Computed values

Calculations on a neutral vacancy on the P sublattice in chalcopyrite MgSiP2 (32-atom supercell, referenced to the pure elements) with PBEsol+D3 (remark: doubtful: it includes the strain energy of another functional's geometry) yield a defect formation energy of 2.88 eV.